Computed values

[r2SCAN+U] Co2OF3 (Imma, no. 74): C44 = 7.9 GPa, C55 = 63.8 GPa, C66 = 44.6 GPa
[DFT-r2SCAN] WRu4Ga3 (R-3m, no. 166): C11 = 401 GPa, C12 = 180 GPa, C13 = 177 GPa, C33 = 401 GPa, C44 = 104 GPa, C14 = 1.3 GPa
[DFT-r2SCAN] ScHf2Rh3 (P4/mmm, no. 123): C11 = 167 GPa, C12 = 169 GPa, C13 = 154 GPa, C33 = 190 GPa, C44 = 58.6 GPa, C66 = 56.6 GPa
[DFT-r2SCAN] PtTe (Cmcm, no. 63): C44 = 66.1 GPa, C55 = 36.4 GPa, C66 = 18.8 GPa
[DFT-r2SCAN] La4Pt3Cu (Pm): C44 = 19.1 GPa, C55 = 15.8 GPa, C66 = 28.1 GPa, C15 = -2.8 GPa, C25 = 0.0 GPa, C35 = 3.1 GPa
[r2SCAN+rVV10] Sr9Bi3N2 (P-3m1, no. 164): C11 = 74.7 GPa, C12 = 19.6 GPa, C13 = 15.4 GPa, C33 = 77.4 GPa, C44 = 22.5 GPa, C14 = -6.0 GPa
[DFT-r2SCAN] Sr2Au6Zn3 (R-3c, no. 167): C11 = 121 GPa, C12 = 69.4 GPa, C13 = 73.0 GPa, C33 = 107 GPa, C44 = 29.3 GPa, C14 = -8.2 GPa
[r2SCAN+rVV10] Y4PtAsTe2 (P2/m): C46 = 17.9 GPa
[DFT-r2SCAN] MnFe4 (I4/m): C11 = 249 GPa, C12 = 71.4 GPa, C13 = 121 GPa, C33 = 198 GPa, C44 = 95.3 GPa, C66 = 54.0 GPa
[DFT-r2SCAN] BaGaF6 (R-3m, no. 166): C11 = 84.6 GPa, C12 = 68.9 GPa, C13 = 30.4 GPa, C33 = 119 GPa, C44 = 18.3 GPa, C14 = -8.8 GPa
[r2SCAN+rVV10] AlSbO3 (R-3): C15 = -4.7 GPa
[r2SCAN+U+rVV10] CrXeF6 (P2_1/c, no. 14): C11 = 25.5 GPa, C12 = 7.6 GPa, C13 = 9.8 GPa, C22 = 75.2 GPa, C23 = 6.4 GPa, C33 = 23.8 GPa
[DFT-r2SCAN] Ta6FeAs2 (P-62m, no. 189): C11 = 349 GPa, C12 = 163 GPa, C13 = 156 GPa, C33 = 308 GPa, C44 = 91.9 GPa
[DFT-r2SCAN] LaP7 (P2_1/c, no. 14): C11 = 110 GPa, C12 = 32.2 GPa, C13 = 38.4 GPa, C22 = 113 GPa, C23 = 33.1 GPa, C33 = 108 GPa
[r2SCAN+rVV10] Ca2Au2Sb (Immm): C11 = 99.4 GPa, C12 = 49.2 GPa, C13 = 58.8 GPa, C22 = 90.7 GPa, C23 = 44.5 GPa, C33 = 78.7 GPa
[DFT-r2SCAN] LiSr2TcN4 (P2_1/m, no. 11): C11 = 183 GPa, C12 = 42.3 GPa, C13 = 57.4 GPa, C22 = 162 GPa, C23 = 36.9 GPa, C33 = 129 GPa
[r2SCAN+rVV10] Zn2(O2)F4 (C2/m): C46 = -2.4 GPa
[r2SCAN+rVV10] C2H6BaN4O5 (P2_1/c, no. 14): C11 = 34.4 GPa, C12 = 27.0 GPa, C13 = 21.2 GPa, C22 = 58.4 GPa, C23 = 27.4 GPa, C33 = 80.1 GPa
[DFT-r2SCAN] MnAu8 (I4/mmm, no. 139): C11 = 169 GPa, C12 = 129 GPa, C13 = 141 GPa, C33 = 161 GPa, C44 = 26.1 GPa, C66 = 11.3 GPa
[DFT-r2SCAN] YMn2B6 (Immm): C44 = 201 GPa, C55 = 189 GPa, C66 = 190 GPa
[DFT-r2SCAN] CrRh2Se4 (C2/m, no. 12): C44 = 51.8 GPa, C55 = 42.6 GPa, C66 = 37.9 GPa, C15 = -21.5 GPa, C25 = 1.3 GPa, C35 = -5.2 GPa
[DFT-r2SCAN] Ni6IrCu (P4/mmm): C11 = 307 GPa, C12 = 173 GPa, C13 = 183 GPa, C33 = 297 GPa, C44 = 146 GPa, C66 = 137 GPa
[DFT-r2SCAN] Li4Ba3As4 (Immm): C11 = 84.8 GPa, C12 = 26.9 GPa, C13 = 29.4 GPa, C22 = 69.1 GPa, C23 = 9.6 GPa, C33 = 75.3 GPa
[DFT-r2SCAN] Cu2C2N3H2Br2 (C2/c, no. 15): C44 = 4.5 GPa, C55 = 11.6 GPa, C66 = 12.6 GPa, C15 = -1.6 GPa, C25 = 1.0 GPa, C35 = 1.2 GPa
[r2SCAN+rVV10] La3Te2S (C2/m, no. 12): C44 = 52.8 GPa, C55 = 53.1 GPa, C66 = 33.7 GPa, C15 = -26.5 GPa, C25 = 27.0 GPa, C35 = 0.2 GPa
[DFT-r2SCAN] Sc2HfPd3Ge3 (Amm2): C44 = 56.7 GPa, C55 = 66.1 GPa, C66 = 82.9 GPa
[DFT-r2SCAN] CaGe2O5 (P-1): C24 = 32.8 GPa, C25 = 3.8 GPa, C26 = -17.0 GPa, C34 = -15.7 GPa, C35 = 9.8 GPa, C36 = -13.4 GPa
[DFT-r2SCAN] SrMnZrN3 (P2_1/m, no. 11): C44 = 71.5 GPa, C55 = 55.8 GPa, C66 = 66.6 GPa, C15 = 4.6 GPa, C25 = 11.3 GPa, C35 = 43.6 GPa
[DFT-r2SCAN] Ba3RhGa3 (C2/m, no. 12): C11 = 29.5 GPa, C12 = 17.5 GPa, C13 = 20.9 GPa, C22 = 40.8 GPa, C23 = 26.0 GPa, C33 = 55.5 GPa
[r2SCAN+rVV10] Mn2CrSe6 (C2/m, no. 12): C44 = 23.0 GPa, C55 = 20.5 GPa, C66 = 16.5 GPa, C15 = 10.9 GPa, C25 = 2.0 GPa, C35 = 16.1 GPa
[r2SCAN+rVV10] C10H10F2O4S2 (P-1): C44 = 5.6 GPa, C55 = 5.2 GPa, C66 = 6.9 GPa, C14 = -2.9 GPa, C15 = 1.7 GPa, C16 = -2.6 GPa
[DFT-r2SCAN] Nb6WMn (I4/mmm, no. 139): C11 = 233 GPa, C12 = 139 GPa, C13 = 122 GPa, C33 = 282 GPa, C44 = 43.4 GPa, C66 = 61.8 GPa